Simulation summary

| Formula | Space group | System | Theory | Result |
|---|---|---|---|---|
| anosovite-type Ta₃N₅ | - | (100) in-plane biaxial strain of -0.5% | r2SCAN meta-GGA | longest distance from N to its first shell of neighbours 2.259 Å; strain normal to the (100) plane 0.466 % |
| Ba₂Sr₄N₃H₃ | C2/m, no. 12 | (010) in-plane biaxial strain of +1% | HSE06 hybrid DFT | longest distance from N to its first shell of neighbours 2.696 Å; strain normal to the (010) plane -0.442 % |
| Nb₂VN₃ | Cm, no. 8 | uniaxially strained by -1.2% along [100] | r2SCAN meta-GGA | longest distance from N to its first shell of neighbours 2.226 Å; mean transverse strain 0.286 % |
| Mg₂MnN₃ | P1̄, no. 2 | - | DFT (PBEsol) | longest distance from N to its first shell of neighbours 1.810 Å |
| C6H6N4O2 | P-1 | +2% biaxial strain in the (100) plane | r2SCAN+D3(BJ) | longest distance from N to its first shell of neighbours 1.338 Å; strain normal to the (100) plane -1.276 % |
| Ti₅C₄N | Immm, no. 71 | - | r2SCAN meta-GGA | longest distance from N to its first shell of neighbours 2.169 Å |
| C₂N₂S | Pbca, no. 61 | (100) in-plane biaxial strain of +2% | r2SCAN+D3(BJ) | longest distance from N to its first shell of neighbours 1.157 Å; strain normal to the (100) plane -1.384 % |
| VNO2F6 | Cmmm | at 2 GPa | HSE06+D3 | longest distance from N to its first shell of neighbours 1.120 Å; change in volume -9.017 % |
| orthorhombic KCNS | - | uniaxially strained by +3% along [100] | DFT (PBEsol) | longest distance from N to its first shell of neighbours 1.193 Å; mean transverse strain -0.854 % |
| C₃H₆N₆O₅ | P2₁/c, no. 14 | under 3 GPa | r2SCAN+D3(BJ) | longest distance from N to its first shell of neighbours 1.382 Å; change in volume -10.25 % |
| C₂H₄N₂S₂ | P2₁/c, no. 14 | under 1 GPa | r2SCAN+D3(BJ) | longest distance from N to its first shell of neighbours 1.031 Å; change in volume -6.675 % |
| TlH₂N | P2₁/m, no. 11 | (001) in-plane biaxial strain of +0.5% | r2SCAN+rVV10 | longest distance from N to its first shell of neighbours 1.025 Å; strain normal to the (001) plane -0.172 % |
| Al₃N₂As | Cmc2₁, no. 36 | (001) in-plane biaxial strain of +0.75% | HSE06 hybrid DFT | longest distance from N to its first shell of neighbours 1.965 Å; strain normal to the (001) plane -0.448 % |
| C₉H₉NO₂ | P1̄, no. 2 | - | HSE06+D3 | longest distance from N to its first shell of neighbours 1.024 Å |
| C₇H₅Br₂NO₂ | P1̄, no. 2 | - | HSE06+D3 | longest distance from N to its first shell of neighbours 1.366 Å |
| Th₄N₂Bi₂SO | C222, no. 21 | (100) in-plane biaxial strain of +1% | HSE06 hybrid DFT | longest distance from N to its first shell of neighbours 2.471 Å; strain normal to the (100) plane -0.567 % |
| Nb3CN2 | Immm | - | r2SCAN meta-GGA | longest distance from N to its first shell of neighbours 2.286 Å |
| orthorhombic BeSiN₂ | Pna2₁, no. 33 | - | DFT (PBEsol) | longest distance from N to its first shell of neighbours 1.776 Å |
| C₆N₆O₃ | P2₁/c, no. 14 | under 4 GPa | r2SCAN+D3(BJ) | longest distance from N to its first shell of neighbours 1.371 Å; change in volume -16.77 % |
| C₄₀H₆₀N₂O₆ | P1̄, no. 2 | under 1 GPa | rVV10 | longest distance from N to its first shell of neighbours 1.473 Å |
| Mg2PN3 | Cmc21 | -1.2% biaxial strain in the (100) plane | HSE06 hybrid DFT | longest distance from N to its first shell of neighbours 1.674 Å; strain normal to the (100) plane 0.852 % |
| C₅H₅FBrN | P2₁/m, no. 11 | under 6 GPa | HSE06+D3 | longest distance from N to its first shell of neighbours 1.056 Å; change in volume -24.70 % |
| C₂H₂BClF₃N | P1̄, no. 2 | under 1 GPa | r2SCAN+D3(BJ) | longest distance from N to its first shell of neighbours 1.142 Å; change in volume -5.926 % |
| C₁₂H₁₄Cl₄N₄O₂Pt | P1̄, no. 2 | under 6 GPa | r2SCAN+D3(BJ) | longest distance from N to its first shell of neighbours 1.028 Å; change in volume -17.70 % |
| Zr₃AlN | Cmcm, no. 63 | (010) in-plane biaxial strain of +0.8% | r2SCAN meta-GGA | longest distance from N to its first shell of neighbours 2.323 Å; strain normal to the (010) plane -0.645 % |
| Y8ON | C2 | -1.5% biaxial strain in the (010) plane | r2SCAN meta-GGA | longest distance from N to its first shell of neighbours 2.195 Å; strain normal to the (010) plane 1.535 % |
| Y₄CNS₂ | P2/m, no. 10 | (001) in-plane biaxial strain of +1.6% | r2SCAN meta-GGA | longest distance from N to its first shell of neighbours 2.533 Å; strain normal to the (001) plane -0.973 % |
| Al₄NP₂Sb | Amm2, no. 38 | - | r2SCAN meta-GGA | longest distance from N to its first shell of neighbours 2.176 Å |
| C₆H₈N₂O₂ | P2₁/c, no. 14 | (001) in-plane biaxial strain of -1.2% | r2SCAN+D3(BJ) | longest distance from N to its first shell of neighbours 1.370 Å |
| C8H10N2O3 | Cc | at 8 GPa | r2SCAN+D3(BJ) | longest distance from N to its first shell of neighbours 1.350 Å; change in volume -23.95 % |
| WMo3N4 | C2/m | +2% uniaxial strain along [001] | r2SCAN meta-GGA | longest distance from N to its first shell of neighbours 2.246 Å; mean transverse strain -0.455 % |
| C₁₂H₁₀Cl₂HgN₂O₄ | P1̄, no. 2 | under 1 GPa | r2SCAN+D3(BJ) | longest distance from N to its first shell of neighbours 1.336 Å; change in volume -5.568 % |